Simulation summary

formula, symmetry, case, method, remark, result
"the aqueous conversion of [Ce(C5H7O2)(OH)(H2O)5]⁺ (dodecahedral, doublet, ligand bound by 2 carbonyl O) to [Ce(C5H7O2)(OH)(H2O)3]⁺ (octahedral, doublet, ligand bound by 2 carbonyl O)", -, "balanced by liquid water; ligand, in any protonation state: acetylacetonate", LC-ωPBE-D3(BJ)/SMD//B3LYP-D4 with no outer waters, not checked against measurements, Gibbs energy change under standard-state conditions at 25 °C -12.9 kJ mol⁻¹
pristine Ru(0001) surface, -, "reaction Pt(MeCp)Me3 → Pt(MeCp)Me2* + Me* (dissociative adsorption), 1.01 nm² simulation cell", r2SCAN+rVV10, the path was followed in a higher electronic state, "ZPE contribution to the overall reaction energy, from the separated reactants to the product -0.11 eV"
"polar orthorhombic (Pca21) ZrO2 with La on 6.25% of the cation sites, Ce on 3.12% of the cation sites and compensating vacancies on 1.56% of the O sites", -, "stress-free, one quasi-random Zr29La2CeO63 cell", DFT-LDA, not checked against measurements, ⟨ε_∞⟩ 5.53
Hf1 O4 Si1, "I41/amd, #141", Y on the Si site (YSi), r2SCAN with HSE06 band edges, the carriers may be the host's own; a charge may not be stable; less sure for a partly filled d or f shell; the host's gap may be too narrow; the carriers probably lie mostly on the host's atoms; this method missed its lab check, ε(2+/3+) − E_v 0.33 eV; E_c − ε(2+/3+) 6.92 eV
InGaZnO4 quenched into the amorphous state at 3 K ps⁻¹, -, "O atom (bonded to 2 In and 1 Zn; to 2 In, 1 Ga and 1 Zn without the defect; 2.65 Å from the defect) at an O vacancy (charge 0; the missing O was bonded to 2 In, 1 Ga and 1 Zn; nearest metals Zn at 1.5 Å, In at 1.9 Å, Ga at 2.1 Å, In at 3.0 Å and Ga at 3.6 Å)", LAK on r2SCAN geometries, "such values missed their lab check; a learned potential made the glass; includes a lasting rearrangement of the glass; the sign means little, as η is near 1", oxygen-17 quadrupolar coupling C_Q 2.74 MHz
gas-phase dissociative electron attachment e⁻ + W(vinyl)Cl5 → W(vinyl)Cl4 + Cl⁻, -, -, r2SCAN-D4//ωB97X-D3(BJ), not checked against measurements, thermodynamic energy threshold E_thr at 0 K -1.40 eV
a single Ir adatom on W(100), -, -, transition-state theory on PBEsol with r2SCAN+rVV10's prefactor, the same calculation in r2SCAN+rVV10 missed its lab check on barriers, hopping rate per path in the second easiest direction at 25 °C 3.9e-16 s⁻¹; hopping rate per path in the second easiest direction at 100 °C 1.4e-10 s⁻¹; hopping rate per path in the second easiest direction at 250 °C 0.00031 s⁻¹; hopping rate per path in the second easiest direction at 400 °C 1.0 s⁻¹
amorphous SiO2 with 4.1 OH/nm², -, "reaction C5H13O2Si* + H2O → C5H14O3Si + H* at a full inhibitor layer of trimethoxy(propyl)silane (bound by Si(nPr)(OMe)3 + H* → SiC5H13O2* + CH4O; 2.8 per nm²), 1.45 nm² periodic slab model", rev-vdW-DF2//r2SCAN+rVV10, r2SCAN+rVV10 missed its lab check on layers' densities and losses; one patch of a glass that a learned potential made; the slab has a lower form, "reaction barrier from the adsorbed state 1.33 eV; ΔE_TS (vs. separated reactants) 0.95 eV; reaction energy to the adsorbed products, relative to the separated reactants 0.24 eV; net reaction energy with reactants and products at infinite separation 0.88 eV; by-product desorption energy 0.64 eV"